Computed values

Task: estimate the PBE result for Hf3Nb2Cr3N8 (space group Pm).
Answer: density of states within about 0.4 eV of the Fermi energy 0.306 states/eV per atom, spin polarization near the Fermi level -15.07 % and maximum local spin moment 2.358 μ_B

Task: estimate the WC result for NbSe2 (space group Pa-3) (at 3 GPa).
Answer: density of states within about 0.4 eV of the Fermi energy 1.034 states/eV per atom

Q: What does r2SCAN+rVV10 give for SrLaCuO4 (space group Cmmm)?
A: The density of states within about 0.4 eV of the Fermi energy is 0.257 states/eV per atom.

Task: estimate the PBE result for Sn (space group Imma).
Answer: density of states within about 0.4 eV of the Fermi energy 0.504 states/eV per atom

Task: estimate the PBE+D3(BJ) result for ReMoS4 (space group P-3m1).
Answer: density of states within about 0.4 eV of the Fermi energy 0.465 states/eV per atom

Task: estimate the PBE result for Pt6STe5 (space group Cm) (shear strain of +5.4% between the [100] and [010] directions).
Answer: density of states within about 0.4 eV of the Fermi energy 0.466 states/eV per atom

Q: What does GFN1-xTB (tight binding) give for LiHgC12 (space group P6/mmm) (remark: doubtful: it relaxed to a cell whose proportions differ from the given one's by over 8%)?
A: The density of states within about 0.4 eV of the Fermi energy is 0.104 states/eV per atom.

Q: What does PBE give for AgMo3 (space group R-3m) (lattice parameters set to CoMo3 values)?
A: The density of states within about 0.4 eV of the Fermi energy is 1.054 states/eV per atom.

Q: What does PBEsol give for La3Ru4Fe4B6 (space group Fmm2) (shear strain of +3% between the [010] and [100] directions)?
A: The density of states within about 0.4 eV of the Fermi energy is 0.754 states/eV per atom, the spin polarization near the Fermi level is -25.52 %, the maximum local spin moment is 1.401 μ_B, the strain energy is 2.590 meV/atom and the shear stress component is 2.163 GPa.

Q: What does GFN1-xTB (tight binding) give for ScB3P4 (space group Amm2)?
A: The density of states within about 0.4 eV of the Fermi energy is 0.921 states/eV per atom.

Q: What does PBEsol give for KYAg10 (space group P6/mmm) (uniaxially strained by +1.6% along [1-100], zero transverse strain)?
A: The density of states within about 0.4 eV of the Fermi energy is 0.419 states/eV per atom, the strain energy is 1.627 meV/atom and the uniaxial stress (+ tensile, − compressive) is 1.613 GPa.

Q: What does PBEsol give for AgCu2Al (space group Imm2) (uniaxially strained by -1.6% along [001])?
A: The density of states within about 0.4 eV of the Fermi energy is 0.290 states/eV per atom and the uniaxial stress (+ tensile, − compressive) is -0.972 GPa.

Q: What does LDA give for FeNiS2 (space group Fd-3m)?
A: The density of states within about 0.4 eV of the Fermi energy is 0.999 states/eV per atom, the spin polarization near the Fermi level is -41.45 % and the maximum local spin moment is 2.343 μ_B.

Task: estimate the PBEsol result for Zr2Mo5CrN8 (space group P2/m) (at 3 GPa).
Answer: density of states within about 0.4 eV of the Fermi energy 0.445 states/eV per atom

Q: What does PBE give for Na2LiNi3O6 (space group P-1) (-3% isotropic strain within the (010) plane)?
A: The density of states within about 0.4 eV of the Fermi energy is 0.320 states/eV per atom, the spin polarization near the Fermi level is 93.85 % and the maximum local spin moment is 0.838 μ_B.

Task: estimate the PBEsol result for SrCa3Si8 (space group C222) (-3.6% uniaxial strain along [010]).
Answer: density of states within about 0.4 eV of the Fermi energy 0.295 states/eV per atom and uniaxial stress (+ tensile, − compressive) -5.443 GPa